Simulation summary

Calculations on Al3GaO6 in Ia-3, no. 206 with r²SCAN yield a density of 4.52 g/cm³, a signed distance to the hull of all other phases (positive above) of 57 meV per atom and a cohesive energy of 6.01 eV per atom.

Calculations on beta-GaN (temperature: 300) with r²SCAN yield a lattice thermal conductivity along the most conductive direction at room temperature (BTE, r2SCAN) of 224.11 W/m·K, a mean κ_lat at room temperature with no phonon–isotope scattering (r2SCAN phonon BTE) of 322.78 W/m·K, a four-phonon scattering fraction for heat-carrying modes at room temperature from the Boltzmann transport equation with r2SCAN of 5.8 %, a phonon mean-free-path at a normalised accumulated thermal conductivity of 0.5 at room temperature (Peierls–Boltzmann equation, r²SCAN) of 291.8 nm, a lattice thermal conductivity along the a axis at room temperature from the Boltzmann transport equation with r2SCAN of 224.11 W/m·K and a lattice thermal conductivity along the b axis at room temperature (BTE, r2SCAN) of 224.11 W/m·K. Experiment gives GaN (P63mc) a thermal conductivity of 200 W/(m K) (single crystal, 1e+18 carriers per cm³, in the basal plane, 298 K, n-type, laser flash).

With r²SCAN, for the best-conducting or the mean polarisation, we obtain for CaN4Ti3 in P63/mmc, no. 194 (remark: above a zero of ε1 at 0.40 eV that is too damped to count) an energy of the first plasmon for the polarisation of highest conductivity or averaged over polarisations of 13.21 eV.

With an independent-particle absorption spectrum (r²SCAN+D4, shifted to HSE06's gap), we obtain for Ge6S7 in Cmcm, no. 63 a computed absorption onset offset E_onset − Eg of 0.09 eV, a Δn at 589 nm of 0.049 and a n(589 nm) of 2.60.

With Boltzmann equation in PET-MAD, on a structure that the potential relaxed and DFT didn't, we obtain for Al2O3 in R-3 (temperature: 300) an off-diagonal fraction κOD/κL at room temperature (phonon Boltzmann transport, MLFF) of 10.74 %, a 4ph share of the total scattering rate of heat-carrying phonons at room temperature (phonon BTE with an ML potential) of 3.8 %, a Λ50 at room temperature (phonon BTE, MLIP) of 35.8 nm, an a-axis lattice thermal conductivity at room temperature (BTE, machine-learned potential) of 12.83 W/m·K, a κph,b (300 K, MLIP + BTE) of 12.83 W/m·K and a phonon thermal conductivity along the c axis at room temperature from the BTE with an ML potential of 11.10 W/m·K. Experiment gives Al2O3 (corundum, R-3c) a thermal conductivity of 0.3 W/(cm K), or 30 W/(m K) (in the basal plane, 298 K). Experiment gives Al2O3 (sapphire, R-3c) a thermal conductivity of 0.4 W/(cm K), or 40 W/(m K) (single crystal, along c, 300 K).

Calculations on the (021) surface of Na2Cu3Se3 in Cmcm with r²SCAN+rVV10 yield a workfunction of 4.90 eV.

Calculations on CTcV2 in R-3m, no. 166 with r²SCAN yield a density of 7.66 g/cm³, a signed distance to the hull of all other phases (positive above) of 126 meV per atom, a cohesive energy of 6.22 eV per atom and a density of states at the Fermi level of 0.65 per eV per atom.

Calculations on Co3Fe8Pt in I4/mmm, no. 139 (start: PBEsol) with G₀W₀@PBEsol yield a G0W0/PBEsol hot-electron lifetime at 2 eV of 3.2 fs, an electron inelastic mean free path at 2 eV (G0W0 on top of PBEsol) of 1.0 nm, a quasihole lifetime at 2 eV from one-shot GW on top of PBEsol of 4.7 fs, a hot-hole inelastic scattering length at 2 eV by G0W0 starting from PBEsol of 0.6 nm, an electron inelastic mean free path at 5 eV (G0W0 on top of PBEsol) of 1.1 nm and an IMFP of majority-spin electrons relative to minority-spin electrons at 2 eV (single-shot GW, PBEsol orbitals) of 29.6.

Calculations on As2CsInSb2 in C2221, no. 20 with HSE yield a computed band gap Eg of 1.52 eV.

With r²SCAN, we obtain for B2O4Sr in Pbcn, no. 60 a static dielectric constant κ of 6.3.

With r²SCAN, we obtain for Al3O7P in P31m, no. 157 a static dielectric constant κ of 6.3.

Calculations on BaLaS4Sc2Se2Tl in P-1, no. 2 with r²SCAN yield a G-modulus of 28 GPa and a Young's modulus of elasticity of 72 GPa.